Calculated properties

[r2SCAN] Mg3Ga4Ge2 (P-62m, No. 189): plasma frequency = 5.70 eV, √⟨v_F²⟩ = 8.37 ×10⁵ m/s, product of resistivity and mean free path = 13.6 ×10⁻¹⁶ Ω m², lowest free-carrier plasma energy = 5.65 eV, plasma frequency along the direction where it is highest = 5.73 eV, best-axis ρλ = 13.1 ×10⁻¹⁶ Ω m²
[r2SCAN] La2Pd4GeP3 (P4mm): plasma frequency = 4.11 eV, √⟨v_F²⟩ = 5.85 ×10⁵ m/s, product of resistivity and mean free path = 17.4 ×10⁻¹⁶ Ω m², lowest free-carrier plasma energy = 4.03 eV, plasma frequency along the direction where it is highest = 4.26 eV, best-axis ρλ = 16.8 ×10⁻¹⁶ Ω m²
[r2SCAN] Zr3RhPtAuZn3 (P-6, No. 174): plasma frequency = 3.22 eV, √⟨v_F²⟩ = 3.82 ×10⁵ m/s, product of resistivity and mean free path = 19.4 ×10⁻¹⁶ Ω m², lowest free-carrier plasma energy = 2.43 eV, plasma frequency along the direction where it is highest = 4.39 eV, best-axis ρλ = 11.1 ×10⁻¹⁶ Ω m²
[r2SCAN] Zr2MnFe3 (P63/mmc): plasma frequency = 2.52 eV, √⟨v_F²⟩ = 3.17 ×10⁵ m/s, product of resistivity and mean free path = 26.2 ×10⁻¹⁶ Ω m², lowest free-carrier plasma energy = 2.39 eV, plasma frequency along the direction where it is highest = 2.75 eV, best-axis ρλ = 20.4 ×10⁻¹⁶ Ω m²
[r2SCAN] Mg4Ag2Au3 (C2/m, No. 12): plasma frequency = 7.49 eV, √⟨v_F²⟩ = 11.8 ×10⁵ m/s, product of resistivity and mean free path = 10.7 ×10⁻¹⁶ Ω m², lowest free-carrier plasma energy = 7.11 eV, plasma frequency along the direction where it is highest = 7.70 eV, best-axis ρλ = 10.2 ×10⁻¹⁶ Ω m²
[r2SCAN] Sr2Rh3PdAs4 (P-4m2, No. 115): plasma frequency = 4.08 eV, √⟨v_F²⟩ = 4.53 ×10⁵ m/s, product of resistivity and mean free path = 14.5 ×10⁻¹⁶ Ω m², lowest free-carrier plasma energy = 2.70 eV, plasma frequency along the direction where it is highest = 4.62 eV, best-axis ρλ = 11.2 ×10⁻¹⁶ Ω m²
[r2SCAN] ScHf5N6 (C2/m, No. 12): plasma frequency = 7.33 eV, √⟨v_F²⟩ = 9.31 ×10⁵ m/s, product of resistivity and mean free path = 8.98 ×10⁻¹⁶ Ω m², lowest free-carrier plasma energy = 6.86 eV, plasma frequency along the direction where it is highest = 7.78 eV, best-axis ρλ = 8.09 ×10⁻¹⁶ Ω m²
[r2SCAN] Y5Ir2In (I4/mcm, No. 140): plasma frequency = 2.31 eV, √⟨v_F²⟩ = 2.43 ×10⁵ m/s, product of resistivity and mean free path = 24.7 ×10⁻¹⁶ Ω m², degree of transport spin polarisation = -7 %
[r2SCAN+rVV10] La12Co5Pt (C2/m, No. 12): plasma frequency = 2.65 eV, √⟨v_F²⟩ = 3.01 ×10⁵ m/s, product of resistivity and mean free path = 22.8 ×10⁻¹⁶ Ω m², lowest free-carrier plasma energy = 2.03 eV, plasma frequency along the direction where it is highest = 2.92 eV, best-axis ρλ = 19.4 ×10⁻¹⁶ Ω m²
[r2SCAN] Y3IrAl3GeSi (P-6, No. 174): plasma frequency = 2.81 eV, √⟨v_F²⟩ = 4.95 ×10⁵ m/s, product of resistivity and mean free path = 31.9 ×10⁻¹⁶ Ω m², lowest free-carrier plasma energy = 2.60 eV, plasma frequency along the direction where it is highest = 3.19 eV, best-axis ρλ = 22.2 ×10⁻¹⁶ Ω m²
[r2SCAN] TmOs2Si2 (I4/mmm): plasma frequency = 4.78 eV, √⟨v_F²⟩ = 5.28 ×10⁵ m/s, product of resistivity and mean free path = 11.9 ×10⁻¹⁶ Ω m², lowest free-carrier plasma energy = 4.46 eV, plasma frequency along the direction where it is highest = 5.35 eV, best-axis ρλ = 9.46 ×10⁻¹⁶ Ω m²
[r2SCAN] CaNb2F11 (Ibam, No. 72): plasma frequency = 0.41 eV, √⟨v_F²⟩ = 1.23 ×10⁵ m/s, product of resistivity and mean free path = 378 ×10⁻¹⁶ Ω m², lowest free-carrier plasma energy = 0.08 eV, plasma frequency along the direction where it is highest = 0.61 eV, best-axis ρλ = 178 ×10⁻¹⁶ Ω m²
[r2SCAN] Mg4Pd7Ga6 (Im-3m): plasma frequency = 5.45 eV, √⟨v_F²⟩ = 7.50 ×10⁵ m/s, product of resistivity and mean free path = 13.0 ×10⁻¹⁶ Ω m²
[r2SCAN] LaMg5Ge2 (Immm, No. 71): plasma frequency = 3.29 eV, √⟨v_F²⟩ = 5.39 ×10⁵ m/s, product of resistivity and mean free path = 26.7 ×10⁻¹⁶ Ω m², lowest free-carrier plasma energy = 2.11 eV, plasma frequency along the direction where it is highest = 4.02 eV, best-axis ρλ = 19.9 ×10⁻¹⁶ Ω m²
[r2SCAN] RhPt3Si4 (Pm, No. 6): plasma frequency = 4.28 eV, √⟨v_F²⟩ = 6.81 ×10⁵ m/s, product of resistivity and mean free path = 19.4 ×10⁻¹⁶ Ω m², lowest free-carrier plasma energy = 3.83 eV, plasma frequency along the direction where it is highest = 4.89 eV, best-axis ρλ = 16.0 ×10⁻¹⁶ Ω m²
[r2SCAN] CaAg4ZnGa2 (R-3m): plasma frequency = 6.18 eV, √⟨v_F²⟩ = 9.30 ×10⁵ m/s, product of resistivity and mean free path = 12.3 ×10⁻¹⁶ Ω m², lowest free-carrier plasma energy = 4.81 eV, plasma frequency along the direction where it is highest = 6.77 eV, best-axis ρλ = 10.5 ×10⁻¹⁶ Ω m²